* potassium azide in #166, [1-100], [11-20] shear strain component = +4.5%: DFT (LDA) energy relative to the unstrained cell 0.610 meV/atom, shear stress 0.255 GPa
* hexagonal mercury oxide, +2.4% [0001] uniaxial strain: r2SCAN+D3(BJ) energy relative to the unstrained cell 1.513 meV/atom, uniaxial stress, positive in tension 1.289 GPa
* AlGaB2N4 in #38, +1.6% equibiaxial strain in (001): OFR2 energy relative to the unstrained cell 5.707 meV/atom, mean in-plane stress, positive in tension 7.049 GPa
* Zr3S2Se4 in #164, +1% equibiaxial strain in (0001): SCAN+rVV10 energy relative to the unstrained cell 2.120 meV/atom, mean in-plane stress, positive in tension 1.420 GPa
* tantalum monophosphide in #109, -3.6% strain along [001], no Poisson relaxation: DFT-PBEsol energy relative to the unstrained cell 20.77 meV/atom, uniaxial stress, positive in tension -12.38 GPa
* 4H-elemental silver, +1% equibiaxial strain in (0001): EAM (force field) energy relative to the unstrained cell 1.995 meV/atom, mean in-plane stress, positive in tension 1.815 GPa
* Ruddlesden-Popper distrontium titanate, [001], [110] shear strain component = +1.5%: rigid-ion Morse (force field) energy relative to the unstrained cell 0.472 meV/atom, shear stress 0.731 GPa
* Si7C in #25, +2.4% [010] uniaxial strain: PET-MAD-S 1.6 (machine-learned potential) energy relative to the unstrained cell 5.259 meV/atom, uniaxial stress, positive in tension 4.160 GPa
* Zn2CdSSe2 in #8, +2% [100] uniaxial strain: DFT-r2SCAN energy relative to the unstrained cell 2.488 meV/atom, uniaxial stress, positive in tension 1.709 GPa
* Nb8AsP7 in #35, -0.8% equibiaxial strain in (010): MACE-MPA-0 (machine-learned potential) energy relative to the unstrained cell 2.274 meV/atom, mean in-plane stress, positive in tension -2.906 GPa
* Ga2CS in I-42d, -1.2% biaxial strain in the (100) plane: PBEsol+D3(BJ) energy relative to the unstrained cell 2.655 meV/atom, mean in-plane stress, positive in tension -2.262 GPa
* CsCl-type potassium hydride in #221, -2.4% equibiaxial strain in (001): optPBE-vdW energy relative to the unstrained cell 4.470 meV/atom, mean in-plane stress, positive in tension -1.426 GPa
* orthorhombic zinc germanium dinitride in #33, -1% [100] uniaxial strain: DFT-r2SCAN energy relative to the unstrained cell 0.975 meV/atom, uniaxial stress, positive in tension -2.747 GPa
* SrZnCdF6 in P312, +2% biaxial strain in the (0001) plane: DFT (LDA) energy relative to the unstrained cell 2.800 meV/atom, mean in-plane stress, positive in tension 1.593 GPa
* 2H-tungsten(IV) selenide, +3% [11-20] uniaxial strain: r2SCAN+rVV10 energy relative to the unstrained cell 10.08 meV/atom, uniaxial stress, positive in tension 5.065 GPa
* Al5As2P3 in R3m, -1.5% biaxial strain in the (0001) plane: r2SCAN+D4 energy relative to the unstrained cell 5.880 meV/atom, mean in-plane stress, positive in tension -3.011 GPa
* CdCu2SiS2Te2 in #5, +1% [001] uniaxial strain: AM05+U energy relative to the unstrained cell 0.327 meV/atom, uniaxial stress, positive in tension 0.470 GPa
* In3Ni2 in #164, +1.6% [11-20] uniaxial strain: MACE-MPA-0 (machine-learned potential) energy relative to the unstrained cell 1.523 meV/atom, uniaxial stress, positive in tension 1.669 GPa
* Cd4HgSSe4 in R3m, +1.6% biaxial strain in the (0001) plane: PET-MAD-S 1.6 (machine-learned potential) energy relative to the unstrained cell 3.712 meV/atom, mean in-plane stress, positive in tension 1.310 GPa
* LuSb2O4Cl in P4/mmm, +0.8% biaxial strain in the (100) plane: MACE-MPA-0 (machine-learned potential) energy relative to the unstrained cell 0.792 meV/atom, mean in-plane stress, positive in tension 1.033 GPa
* PdBaO3 in #186, -1.2% [11-20] uniaxial strain: DFT-r2SCAN energy relative to the unstrained cell 0.757 meV/atom, uniaxial stress, positive in tension -1.357 GPa
* hexagonal diamond elemental silicon in #194, +1.5% (0001) biaxial strain, out-of-plane dimension fixed: DFT-PBEsol energy relative to the unstrained cell 6.394 meV/atom, mean in-plane stress, positive in tension 3.373 GPa
* In3Sc6CdMg2 in #12, +2.4% (100) biaxial strain, out-of-plane dimension fixed: PET-MAD-S 1.6 (machine-learned potential) energy relative to the unstrained cell 10.65 meV/atom, mean in-plane stress, positive in tension 3.029 GPa
* AlInSc2N4 in #166, +1% [0001] uniaxial strain: DFT-r2SCAN energy relative to the unstrained cell 1.291 meV/atom, uniaxial stress, positive in tension 4.110 GPa